Simulation summary

clean Mo(110) surface, surface Mo atom (bonded to 10 Mo, and to 2 C of the adsorbate; level with the adsorbate-free surface's top heavy atom; one of 2 alike) beside intact adsorbed Mo(C6H6)2, at a coverage of 0.89/nm² by r2SCAN+rVV10 (remark: partly dissociated, with a bond stretched by over 18%) => shortest Mo-Mo bond distance 2.63 Å, largest bonded Mo–Mo distance 3.15 Å, shortest Mo–C bond length to the adsorbate 2.09 Å, longest Mo–C bond length to the adsorbate 2.29 Å